1. MnReRh4Al6 in No. 139: LDA (remark: doubtful: it includes the strain energy of another functional's geometry) formation energy -0.7 eV/atom